{"compound": "tetragonal SrCaNi8Sn4", "space_group": "I422", "method": "r2SCAN", "400–700 nm absorption cross section per volume of a sphere in water in the small-particle limit [μm²/μm³]": 21, "700–1350 nm absorption cross section per volume of a sphere in water in the small-particle limit [μm²/μm³]": 7.8}
{"compound": "tetragonal Mg2Ru2Sn", "space_group": "P4/mbm", "method": "r2SCAN", "400–700 nm absorption cross section per volume of a sphere in water in the small-particle limit [μm²/μm³]": 16, "700–1350 nm absorption cross section per volume of a sphere in water in the small-particle limit [μm²/μm³]": 4.7}